crystal, system, functional, remark, isotropic ⁵⁷Fe hyperfine coupling a [MHz], axial ⁵⁷Fe hyperfine coupling b (A∥ = a + 2b) [MHz]
wurtzite gallium mononitride, "Fe_{Ga}-Ge_{Ga} pair, charge +1, spin 5/2, about Cs symmetry, nucleus: Fe with 4 N at 1.95 to 2.01 Å, part of the defect and with the most spin", DFT-HSE06, "transition-metal guests' couplings missed their lab check; the orbital term is left out, and may be large", -15.3, 0.08